First-principles data

compound & symmetry & method & spectral width of the indefinite-permittivity range [eV] & interband ε$_{2}$ averaged over 800–2500 nm \\
\hline
Ba$_{3}$In$_{8}$Bi$_{3}$ & Immm & r2SCAN+rVV10 & 0.00 & 49 \\
Ag3NpF8 & I4/mmm & r2SCAN+U & 0.03 & 0.99 \\
GdFe$_{4}$B & P6/mmm & r²SCAN & 0.00 & 36 \\
YPt$_{3}$Si & P4mm & r²SCAN & 0.00 & 30 \\